{"formula": "H-terminated Si(100)-(2×1) (one H per dimer atom)", "case": "one impact of a neutral 15 eV Ar atom, θi = 0°, b = 1.92 Å from Si at −1.2 Å and 0.14 Å from Si at −2.5 Å relative to the top, T_slab = 0 K, depth positive below the host's top atom and negative above", "xc": "r²SCAN molecular dynamics", "remark": "one trajectory, not a mean", "potential energy change at 48.3 fs [eV]": 9.20, "potential energy change at 63.7 fs [eV]": 9.17, "potential energy change at 147.3 fs [eV]": 12.24, "potential energy change at 272.7 fs [eV]": 10.60, "potential energy change at 389.3 fs [eV]": 8.53, "potential energy change at 457.5 fs [eV]": 6.02}
{"formula": "clean monoclinic HfO₂(-111) surface", "case": "one impact of a neutral 25 eV Xe atom, incident at 90° to the surface plane, undeflected path 0.80 Å from O and 1.59 Å from Hf, respectively 1.2 and 1.2 Å beneath the highest host atom, depth positive below that atom, target temperature 0 K", "xc": "r²SCAN molecular dynamics", "remark": "one trajectory, not a mean", "potential energy change at 60.2 fs [eV]": 12.21, "potential energy change at 80.1 fs [eV]": 12.67, "potential energy change at 163.8 fs [eV]": 16.28, "potential energy change at 220.8 fs [eV]": 13.35, "potential energy change at 247.8 fs [eV]": 12.82, "potential energy change at 301.6 fs [eV]": 8.72}